Calculated properties

HfGe2SiO8 [Cmmm] was studied in r2SCAN, where its conduction-band effective mass equals 0.36 m_e.